NiGa2ZrN4 (space group P3m1); r2SCAN (remark: the magnetic order is undecided); net magnetization: 0.00 Bohr magnetons per atom
Ni3BiN (space group P4/nmm, no. 129); r²SCAN+rVV10 (remark: the magnetic order is undecided); net magnetization: 0.03 Bohr magnetons per atom